Computed values

At the LAK on r²SCAN geometries level, a Ga atom (bonded to 4 O at 1.82 to 1.89 Å) in amorphous InGaZnO4 of low density (5.24 g/cm³) (defect-free, quenched sample 1) (remark: such values missed their lab check; a learned potential made the glass) shows a ⁷¹Ga quadrupolar coupling constant C_Q of 16.3 MHz.